Calculated properties

crystal; symmetry; case; method; remark; energy cost of the most favourable interchange of two atoms of different species [eV]
NiVTe2; #53; -; DFT (r2SCAN); another defect is cheaper; 1.42
Mn2FeGe3; #65; -; DFT (r2SCAN); -; 0.09
Be2SnSiP4; #82; -; hybrid DFT (HSE06); -; 0.06
Tl2CdSiTe4; #121; -; r²SCAN+rVV10; -; 0.61
Ti2CuSi2; #12; -; DFT (r2SCAN); -; 0.94
K3Au3Sb2; #166; -; r²SCAN+rVV10; -; 1.52
Er3Cu3Sb4; #220; -; DFT (r2SCAN); another defect is cheaper; 4.91
V5GaC2; Immm; -; DFT (r2SCAN); -; 2.69
TiFe6Ge6; #191; -; DFT (r2SCAN); -; 1.90
Ag3Sb4Te8; #166; elements: metals; r²SCAN+rVV10; -; 0.58
SrCu5P3; #63; -; DFT (r2SCAN); another defect is cheaper; 3.72
W3Mn3C; #227; -; DFT (r2SCAN); -; 0.60
Mg4CuIn3; #123; -; DFT (r2SCAN); -; 0.28
VAl; #65; -; DFT (r2SCAN); -; 1.09
TlAuTe3; #11; elements: metals; r²SCAN+rVV10; -; 0.64
Fe4Ni3; #139; elements: metals; DFT (r2SCAN); -; 0.36
Mn2CoSn3; #65; -; DFT (r2SCAN); -; 0.31
Y3In5S12; #11; -; r²SCAN+rVV10; -; 0.76
Zr4Cu2N; #227; -; DFT (r2SCAN); -; 1.39
Y4CuTe3; #65; -; r²SCAN+rVV10; -; -0.03
AgMg2InTe4; #121; -; r²SCAN+rVV10; -; 0.23
Ta3Al2C; #213; -; DFT (r2SCAN); -; 2.68
HgCd4O5; I4/m; -; DFT (r2SCAN); -; 0.03
MgAs2O6; #162; -; hybrid DFT (HSE06); -; 6.32
MnCo5Ga2; #123; elements: metals; DFT (r2SCAN); -; -0.02
Cu2SnSe2S; #36; -; DFT (r2SCAN); -; 1.09
LaAl; #63; -; DFT (r2SCAN); -; 2.10
defect chalcopyrite CdGa2S4; #82; elements: metals; DFT (r2SCAN); -; 0.75
CuCd2GaTe4; #82; -; r²SCAN+rVV10; -; 0.21
Mg4TeSe3; R-3m; elements: metals; r²SCAN+rVV10; another defect is cheaper; 7.27
La3Mg7In4; #12; -; DFT (r2SCAN); -; 0.53
Li2Mg3Si2; #160; -; DFT (r2SCAN); -; -0.21